{"formula": "wet-etch Hf-N bond cleavage of Hf(NH₂)₃-NHHf(NH₂)₃ by aqueous H₃PO₄ (cluster model of a nitrogen-rich nitride of Hf)", "case": "3 further explicit waters, etchant at 1 mol/L, a path on which the metal first binds the new group", "xc": "ωB97M-V/SMD//B3LYP-D4", "remark": "this method missed its lab check; the change with temperature is unreliable; the metal has fewer neighbors than in many solids, so may react far more easily than its film; the metal may hold too few waters; ωB97M-V's barriers on metals are below measured ones; forms with a further bridge, which can be much lower, were left out", "Gibbs energy barrier at 80 °C (largest rise from the reactants or any minimum reached first, even off the path) [kJ/mol]": 78.1, "log10 of the Eyring rate per bond in s⁻¹ (80 °C, 1 mol/L of etchant)": 1.3, "Gibbs energy barrier at 160 °C (largest rise from the reactants or any minimum reached first, even off the path) [kJ/mol]": 80.3, "log10 of the Eyring rate per bond in s⁻¹ (160 °C, 1 mol/L of etchant)": 3.3}
{"formula": "rhodium silicide", "sg": "Pnma", "case": "point defect Arᵢ, most stable site, Ar taken from Ar gas", "xc": "RPBE on rescaled r2SCAN geometries", "remark": "not checked against measurements; the small cell strains the interstitial, raising its energy", "solution energy (without zero-point energy) [eV]": 9.23, "solution energy (with zero-point energy from r2SCAN) [eV]": 9.28}
{"formula": "a shorted capacitor of polar (Pca21) Hf0.5Zr0.5O2 (001) between RuAl(110) electrodes", "case": "8 cation planes thick, ordered alloy, CsCl-type RuAl strained to fit the film, abrupt single-domain model, polarization counted from cubic fluorite, with 1/2 O removed for each outermost cation at its top interface, polarized toward the top interface, at the interface that the polarization points away from", "xc": "r2SCAN+rVV10", "remark": "not checked against measurements", "areal density of contacts from the film's Zr to the electrode's Al [per nm²]": 2.5, "shortest length of contacts from the film's Zr to the electrode's Al [Å]": 2.96, "mean length of contacts from the film's Zr to the electrode's Al [Å]": 2.98, "areal density of contacts from the film's Hf to the electrode's Al [per nm²]": 5.0, "shortest length of contacts from the film's Hf to the electrode's Al [Å]": 3.08, "mean length of contacts from the film's Hf to the electrode's Al [Å]": 3.23}
{"formula": "an O vacancy with added 2 H near the interface of Hf0.5Zr0.5O2/SiO2 on Si(001)", "case": "0.1 Å into the amorphous SiO2 from interface 2, the first interface of SiO2 with Hf0.5Zr0.5O2", "xc": "HSE06", "remark": "one site in one model; shallow levels aren't counted", "stable charge with the Fermi level at the VBM of Si [e]": 2, "stable charge with the Fermi level at the CBM of Si [e]": 0.00}
{"formula": "clean Mo(110)", "case": "band of the antisymmetric Mo-O stretch of OH bonded to three Mo (one mode per cell) at the reacting site after the step H2O → OH* + H* (H2O dissociates at a bond to H), 1.1 nm² cell", "xc": "rev-vdW-DF2", "remark": "not checked against measurements; the product may have lower forms", "infrared intensity (per cell, field normal to the surface) [km/mol]": 0.1}
{"formula": "the reaction SiH3Cl* → SiH2Cl* + H* on Co/Si-terminated CoSi(100) precovered with 8.5 Cl per nm²", "case": "1.17 nm² cell", "xc": "harmonic transition-state theory on rev-vdW-DF2", "remark": "this method missed its lab check on clean surfaces' barriers; the surface itself rearranges; an adsorbed state may be short-lived", "log10 of the forward rate constant in s⁻¹ (200 °C)": 2.2, "log10 of the forward rate constant in s⁻¹ (300 °C)": 3.7, "log10 of the forward rate constant in s⁻¹ (400 °C)": 4.8}
{"formula": "sphalerite-type cadmium telluride", "case": "P_Te–V_Cd complex, charge -2, C3v symmetry, local vibrational mode: the 2nd highest of 2", "xc": "RPBE at r2SCAN's lattice", "remark": "may lie within the host's longitudinal optical band", "harmonic wavenumber (64-site cell, one k-point) [cm-1]": 167}
{"formula": "monoclinic HfO2", "sg": "P21/c", "case": "In on Hf's site next to interstitial Li, charge -1, spin 1/2, about C1 symmetry, nucleus: In with 7 O at 2.14 to 2.42 Å and 1 Li at 2.42 Å, part of the defect, 4.95 Å from the atom with the most spin", "xc": "HSE06", "remark": "this charge is never the stable one; the isotropic part lacks core polarization", "isotropic ¹¹⁵In hyperfine coupling a [MHz]": 12.5, "axial ¹¹⁵In hyperfine coupling b (A∥ = a + 2b) [MHz]": 0.09}
{"formula": "4H-silicon carbide", "sg": "P6₃mc", "case": "C_Si–N_C complex, in its lowest form at each charge", "xc": "r²SCAN", "remark": "not checked against measurements", "relaxation volume (charge 0) [Å³]": -7.4, "slope of the formation energy with tensile biaxial strain in the (001) plane (charge 0) [meV/%]": 115, "slope of the formation energy with tensile strain under uniaxial stress along [100] (charge 0, minimum over orientations) [meV/%]": -13, "slope of the formation energy with tensile strain under uniaxial stress along [100] (charge 0, maximum over orientations) [meV/%]": 163}
{"formula": "wurtzite aluminum nitride", "case": "Y_Al–Zr_Al complex, charge -1, spin 1, about Cs symmetry, nucleus: Zr with 5 N at 2.10 to 2.79 Å, part of the defect and with the most spin", "xc": "PBEsol on HSE06 geometries", "remark": "hardly checked against measurements for such a metal; sensitive to the k-mesh; the orbital term is left out, and may be large; the isotropic part lacks core polarization", "axial ⁹¹Zr hyperfine coupling b (A∥ = a + 2b) [MHz]": -7.50}
{"formula": "polar orthorhombic (Pca21) ZrO2 with Er on 6.25% of the cation sites and compensating vacancies on 1.56% of the O sites", "case": "(001) film at -2% biaxial strain, one quasi-random Zr30Er2O63 cell, uniform polarization reversal with the polar and spacer layers swapping roles", "xc": "r2SCAN+rVV10", "remark": "this method missed its lab check; real films switch at far lower fields", "intrinsic coercive field from the path's steepest slope (forward) [MV/cm]": 8.3, "intrinsic coercive field from the path's steepest slope (backward) [MV/cm]": 6.2}
{"formula": "adsorbate-free β-phase Ga₂O₃(010)", "case": "ordered monolayer of the thiol C4H10S (R-SH → RS* + H*, R = butyl, H* on a surface anion), 2.91 molecules per nm², 2 per cell", "xc": "BEEF-vdW on rev-vdW-DF2 geometries", "remark": "not checked against measurements; the uncoated surface has a lower, rebuilt form", "reaction energy per molecule (from the uncoated surface and the gas, negative if favourable) [eV]": -2.20}
{"formula": "Σ3 symmetric tilt grain boundary with (112) boundary plane and [1-10] tilt axis in CsCl-type IrAl", "case": "pulled along its normal at 0 K with the lateral lattice held, 40-site bicrystal 4.2 Å across at its narrowest with boundaries 12 Å apart, 450 eV cutoff", "xc": "r²SCAN", "mean lateral stress (at the highest normal stress, tension positive) [GPa]": 16.9, "shear stress on the boundary plane (at the highest normal stress) [GPa]": 0.1}
{"formula": "water attack that cleaves the Sn–N bond of the oxidized tin nitride surface model Sn(OH)₃-NHSn(OH)₃ in an aqueous medium", "case": "3 further explicit waters, in pure water, hydrolysis", "xc": "ωB97M-V/C-PCM//B3LYP-D4", "remark": "this method missed its lab check; includes the metal's uptake of water; the metal may hold too few waters; forms with a further bridge, which can be much lower, were left out", "Gibbs energy of the reactant complex relative to the separated reactants (25 °C) [kJ/mol]": -111.4, "Gibbs energy of the product complex relative to the separated reactants (25 °C) [kJ/mol]": -117.7}
{"formula": "wurtzite gallium nitride", "sg": "P6₃mc", "case": "point defect Beᵢ, charge +2, C3v symmetry, local vibrational mode: the 2nd highest of 3, in a phonon gap", "xc": "r²SCAN", "share of the mode's kinetic energy (on the defect's Be)": 0.46, "share of the mode's kinetic energy (on an N 1.68 Å from the defect's Be, the highest in share of 3 such)": 0.10, "share of the mode's kinetic energy (on an N 1.68 Å from the defect's Be, the 2nd highest in share of 3 such)": 0.10, "share of the mode's kinetic energy (on an N 1.68 Å from the defect's Be, the 3rd highest in share of 3 such)": 0.09, "share of the mode's kinetic energy (on a Ga 2.26 Å from the defect's Be, the higher in share of 2 such)": 0.04, "share of the mode's kinetic energy (on a Ga 2.26 Å from the defect's Be, the lower in share of 2 such)": 0.04}
{"formula": "zinc-blende GaAs", "sg": "F-43m", "case": "Si on Ga's site next to a vacancy of Ga, charge -2, Cs symmetry", "xc": "PBEsol at r2SCAN's lattice", "mean distance from Si to 4 As neighbours (for the defect's Si, 64-site cell, one k-point) [Å]": 2.406}